| Compound | Symmetry | Theory | N(E) within ~0.2 eV of E_F [states/eV per atom] |
|---|---|---|---|
| Ir₃Rh | I4/mmm, no. 139 | GGA-PBEsol | 0.990 |